{"compound": "Li6HfTi2N6", "space_group": "P-3", "method": "r2SCAN", "electron band mass [m_e]": 1.00}
{"compound": "Rb3TiBr6", "space_group": "P21/c", "method": "r2SCAN+U+rVV10", "electron band mass [m_e]": 30.00}
{"compound": "AmOS", "space_group": "Cmce", "method": "r2SCAN", "electron band mass [m_e]": 19.00}
{"compound": "Na4NiI6F", "space_group": "Cm", "method": "r2SCAN+U+rVV10", "electron band mass [m_e]": 37.00}
{"compound": "Ac2CdN2Br2", "space_group": "C2/m", "method": "r2SCAN+rVV10", "electron band mass [m_e]": 0.39}
{"compound": "beta-tridymite SiO2", "method": "r2SCAN", "electron band mass [m_e]": 0.61, "expt.": "SiO2 (amorphous): electron mass = 0.5 m_e (film, tunnelling effective mass, thermally grown thin oxide, Fowler-Nordheim tunnelling)"}
{"compound": "HgHfSe2", "space_group": "R3m", "method": "r2SCAN+rVV10", "electron band mass [m_e]": 0.38}
{"compound": "Yb3AgO6", "space_group": "P-1", "method": "r2SCAN", "electron band mass [m_e]": 35.00}
{"compound": "UP2O8Cl", "space_group": "C2/m", "method": "r2SCAN", "electron band mass [m_e]": 5.10}
{"compound": "TaOIBrCl", "space_group": "C2/m", "method": "r2SCAN+rVV10", "electron band mass [m_e]": 3.40}
{"compound": "Sr3In2N4", "space_group": "C2/c", "method": "r2SCAN", "electron band mass [m_e]": 0.20}
{"compound": "Rb6Au2H3Br", "space_group": "C2/m", "method": "r2SCAN+rVV10", "electron band mass [m_e]": 0.66}